[WC] (001)-oriented CrB-type TaB surface, 9.4 Å film (remark: doubtful: it includes the strain energy of another functional's geometry): surface energy = 3.75 J/m²
[DFT-PBE] Li₅Sn₂ (space group #166), neutral Li vacancy (next to 5 Li and 3 Sn), 28-atom cell: density of states within about 0.4 eV of the Fermi level = 0.204 states/eV per atom
[DFT-PBEsol] WS₂ (space group #194), 2D form, 1 layer (remark: doubtful: it includes the strain energy of another functional's geometry): cleavage energy = 0.04 J/m²
[DFT (r2SCAN)] SnBiSbTe₄ (space group #12), 2D form, 1 layer: electron effective mass = 0.13 electron masses
[optB88-vdW] Ru₅Rh (space group #25): density of states within about 0.4 eV of the Fermi level = 0.941 states/eV per atom
[DFT (LDA)] PtSSe (space group P21/m), P substituting for Se, 25% P (remark: doubtful: the average over energy may be far from the value at the Fermi level itself, and can even change the other way): density of states within about 0.4 eV of the Fermi level = 0.200 states/eV per atom
[DFT (LDA)] Ru, slab cut parallel to the (111) plane, about 13 Å thick, with Pd for the outermost Ru: density of states within about 0.2 eV of the Fermi level = 1.197 states/eV per atom
[DFT-PBEsol] 4H-SiC (space group P63mc), (10-10) surface, 8.0 Å film, hydrogen-capped: ionization energy = 5.00 eV